DFT results

Formula & Space group & Case & Theory & Result \\
\hline
BaH2 & Pnma & (010) surface, 6.2 Å film & PET-MAD-S 1.6 (machine-learned potential) & E_surf 0.54 J/m² \\
C15b Cu5Zr & - & substitutional Hf on the Zr site (Hf_Zr), 1/4 substitution & PBEsol & density of states within about 0.4 eV of the Fermi energy 0.456 states/eV per atom \\